## pristine NiSi(010) in the Pnma setting with b as the smallest lattice parameter, surface Ni atom (bonded to 4 Si, and to I and Ti of the adsorbate; 0.2 Å above the adsorbate-free surface's top heavy atom) beside intact adsorbed TiI4, adsorbed at a surface density of 0.89 × 10¹⁴ per cm²
r2SCAN ΔSCF on r2SCAN+rVV10 geometries results
remark: its lab check passed, but had no case like this; the thin slab distorts; the surface is metastable, as it has a lower form; partly dissociated, with a bond stretched by over 18%; at best metastable, as a reacted form is lower
core-level Ni 2p3/2 binding-energy shift (relative to the substrate's own line): -0.63 eV
initial-state part of the Ni 2p3/2 shift (relative to the substrate's own line): -0.55 eV
final-state (screening) part of the Ni 2p3/2 shift (relative to the substrate's own line): -0.08 eV